Within RPBE, one adsorbed Nb atom on an Fe(100) substrate (remark: functionals disagree on its spin) is found to have a distance to the nearest Fe atom (at the easiest hop's saddle) of 2.20 Å, a height above the clean surface's outermost atom (at the easiest hop's saddle) of 1.14 Å, a Bader charge (at the easiest hop's saddle) of 0.47 e and a magnitude of its Hirshfeld spin moment (at the easiest hop's saddle) of 1.10 μB.